DFT results

## Ti₂Pt₉Ga (P4/mmm)
r2SCAN results
bulk modulus B: 250 GPa

## Na₂Bi₂PaSe₆ (C2/m)
r²SCAN+rVV10 results
n(Bi 6s) per atom summed over filled states: 2.0
normalized first moment of the occupied Bi 6s projected density of states about the VBM: -11.18 eV
n(Bi 6p) per atom summed over filled states: 2.2
n(Pa 6d) per atom summed over filled states: 2.4
n(Pa 5f) per atom summed over filled states: 1.8
normalized first moment of the occupied Pa 5f projected density of states about the VBM: -0.98 eV

## Ca₈AuGa₂ (C2/m)
r2SCAN results
second-order elastic constant C11: 42.5 GPa
second-order elastic constant C12: 18.8 GPa
second-order elastic constant C13: 17.5 GPa
second-order elastic constant C22: 58.0 GPa
second-order elastic constant C23: 20.4 GPa
second-order elastic constant C33: 49.3 GPa

## CsGa(SeO₄)₂ (P3̄)
r2SCAN results
V_zz(Cs): 5.91 ×10²¹ V/m²
η_Q(Cs): 0.00
unsigned quadrupole coupling constant (QCC) of Cs: 0.490 MHz
maximum cesium nuclear quadrupole resonance (NQR) frequency: 0.105 MHz
V_zz(Ga): -0.42 ×10²¹ V/m²
η_Q(Ga): 0.00

## Sr₂LaGaO₅ (Fmmm)
r2SCAN results
second-order elastic constant C44: 65.8 GPa
second-order elastic constant C55: 70.2 GPa
second-order elastic constant C66: 57.3 GPa

## CuAl (P6̄m2)
r2SCAN results
n(Cu 3d) per atom summed over filled states: 9.7
E_F-referenced center of mass of the occupied Cu 3d partial DOS: -4.13 eV
n(Al 3p) per atom summed over filled states: 2.5
E_F-referenced center of mass of the occupied Al 3p partial DOS: -4.77 eV

## CuZn₂ (Pnma)
r2SCAN results
imaginary part of the interband dielectric function at 3 eV: 20
imaginary part of the interband dielectric function at 5 eV: 4.2

## PuPd₂Au₄ (I4/mmm)
r2SCAN results
average QTAIM atomic volume of Pu: 20.0 Å3
average QTAIM atomic volume of Pd: 16.3 Å3
average QTAIM atomic volume of Au: 19.8 Å3

## Ag2F5 (C2/m)
r2SCAN results
second-order elastic constant C11: 97.5 GPa
second-order elastic constant C12: -3.2 GPa
second-order elastic constant C13: 10.3 GPa
second-order elastic constant C22: 81.3 GPa
second-order elastic constant C23: 37.5 GPa
second-order elastic constant C33: 39.0 GPa

## La₃Co₂Sn₃ (C2/m)
r2SCAN results
log-log slope of magnetic moment versus volume: 10.4
bulk modulus −V(∂P/∂V): 58.5 GPa

## Cs₂PaI₅Br (I4mm)
HSE06 results
theoretical band gap E_g: 3.24 eV

## BaPt₃GeSb (Cmcm)
r2SCAN results
n(Ge 4p) per atom summed over filled states: 2.9
E_F-referenced center of mass of the occupied Ge 4p partial DOS: -4.15 eV
n(Sb 5s) per atom summed over filled states: 1.6
E_F-referenced center of mass of the occupied Sb 5s partial DOS: -10.26 eV
n(Sb 5p) per atom summed over filled states: 3.5
E_F-referenced center of mass of the occupied Sb 5p partial DOS: -4.00 eV

## KNi₂Se₃ (R3̄m)
r2SCAN results
theoretical band gap E_g: 0.51 eV

## C₁₆H₁₅NO₄ (P1̄)
r²SCAN+rVV10 results
average net Bader charge per C atom: 0.26 e
average net Bader charge per H atom: 0.13 e
average net Bader charge per O atom: -1.21 e
average net Bader charge per N atom: -1.34 e

## SrCaPt₄ (F4̄3m)
r2SCAN results
imaginary part of the interband dielectric function at 0.5 eV: 59
imaginary part of the interband dielectric function at 0.75 eV: 27
imaginary part of the interband dielectric function at 1 eV: 24
imaginary part of the interband dielectric function at 1.25 eV: 23
imaginary part of the interband dielectric function at 1.5 eV: 36
imaginary part of the interband dielectric function at 2 eV: 16

## YMgZn₄ (F4̄3m)
r2SCAN results
mean atomic volume: 17.6 A^3/atom

## NiTe₄O₁₂ (P1)
r²SCAN+U results
net magnetization: 0.12 μB/atom

## TlPb₃Br₇ (C2/m)
r²SCAN+rVV10 shifted to the HSE06 gap results
refractive index in the long-wavelength limit: 2.29
electronic part of the relative permittivity (ε_el): 5.24
refractive index at 589 nm: 2.42
long-wavelength birefringence: 0.114
optical birefringence at 589 nm: 0.155
Abbe number: 13

## Rh2ZrGa (Fm-3m)
r2SCAN results
average QTAIM atomic volume of Rh: 18.4 Å3
average QTAIM atomic volume of Zr: 12.2 Å3
average QTAIM atomic volume of Ga: 13.3 Å3

## La₂RhIrGa (P4/nmm)
r2SCAN results
average net Bader charge per La atom: 1.45 e
average net Bader charge per Rh atom: -0.84 e
average net Bader charge per Ir atom: -1.75 e
average net Bader charge per Ga atom: -0.30 e

## La₄AsTe₂S (P2/m)
r²SCAN+rVV10 results
second-order elastic constant C46: 24.6 GPa

## Ba₂PtGaO₆ (R3̄m)
r2SCAN results
n(Ba 5p) per atom summed over filled states: 5.9
E_F-referenced center of mass of the occupied Ba 5p partial DOS: -11.01 eV
n(Pt 5d) per atom summed over filled states: 7.4
E_F-referenced center of mass of the occupied Pt 5d partial DOS: -4.44 eV
n(Ga 4s) per atom summed over filled states: 0.5
E_F-referenced center of mass of the occupied Ga 4s partial DOS: -6.40 eV

## Ca₃Mg₇Ga₄ (C2/m)
r2SCAN results
average net Bader charge per Ca atom: 1.33 e
average net Bader charge per Mg atom: 1.14 e
average net Bader charge per Ga atom: -2.99 e

## MoMnIr₆ (P4/mmm)
r2SCAN results
E_form: -0.33 eV per atom

## KAu3TiSe4 (P-43m)
r²SCAN+rVV10 results
mean atomic volume: 27.3 A^3/atom

## KAuCO₃ (Ibca)
r2SCAN results
minimum C–O interatomic distance: 1.27 Å
minimum Au–O interatomic distance: 2.07 Å
minimum K–O interatomic distance: 2.68 Å

## Cs2PdBr4Cl2 (I4/mmm)
r²SCAN+rVV10 results
energy separation ΔE to the next valence band: 0.34 eV

## Mg(BF4)2 (C2/m)
r²SCAN+rVV10 results
mean atomic volume: 11.2 A^3/atom

## BaPdCuAl (R3m)
r2SCAN results
theoretical band gap E_g: 0.00 eV

## C2H8CoMoN2O4 (P21/c)
r²SCAN+rVV10 results
net magnetization: 0.17 μB/atom

## CsTlMnCl₄ (P2₁/m)
r²SCAN+U+rVV10 shifted to the HSE06 gap results
refractive index for 589 nm light polarised parallel to the b-axis: 1.82
refractive index at 589 nm for light polarized at 47° to a: 1.85
589 nm refractive index for polarization 23° off the c-axis: 1.87

## SrMoF₅ (C2/c)
r²SCAN+U results
maximum spin moment within an atomic sphere: 1.70 μB
average spin splitting within 1 eV below the valence band maximum: 0.015 eV
splitting between spin-up and spin-down bands averaged over the bottom 1 eV of empty states: 0.014 eV
energy difference E_non-AM − E_AM between the most stable non-altermagnetic and altermagnetic orders: 0.0 meV per magnetic atom